1. Ca3C3Cl2 in Cmcm, (130) surface, ending in Cl over Ca: r²SCAN outer atoms move out from slab middle (Cl) 0.27 Å